Computed values

As measured, NZr (cubic, Fm-3m) has a density of 7.3 g/cm³ (293 K). Within LDA, NZr (#194) is found to have a lattice parameter along the a axis of 3.144 Å, a lattice parameter c of 5.407 Å, a ρ of 7.552 g/cm³, an avg. NN distance rNN of 2.263 Å and a minimum interatomic distance of 2.263 Å.
Within vdW-DF-cx, Sn substituting for Ga (site 2 of 2) in ScGa2AlO6 (R3) (1 in 8) is found to have a theoretical largest energy gap near the Fermi level of 3.310 eV and a theoretical electronic gap between occupied and empty levels of 0.000 eV.